DFT results

Q: What does HSE06 give for Ba4Ti3O10 (space group No. 64)?
A: The calculated least direct gap is 4.18 eV.